Task: estimate the HSE06 on r²SCAN geometries result for a Ga atom (neighbours O at 1.84, 1.86, 1.88 and 1.89 Å; nearest metal Ga at 3.14 Å; 4.95 Å from the defect) at an O vacancy with one H 3.0 Å away (charge 0; as a hydroxyl; the missing O was bonded to 1 In and 2 Ga; the metals nearest to the vacant site are Ga at 1.4 Å, In at 1.7 Å, Ga at 1.7 Å, Ga at 3.3 Å and Ga at 3.4 Å) in amorphous In-Ga-Zn oxide (In:Ga:Zn = 1:4:1) (remark: a learned potential made the glass; it may ionize in a larger cell).
Answer: s-channel spin population in the atom's projector augmented-wave sphere 0.011 electrons, p contribution to the atom's net spin in its projector augmented-wave (PAW) sphere 0.007 electrons and net spin of d character in the atom's projector augmented-wave sphere 0.001 electrons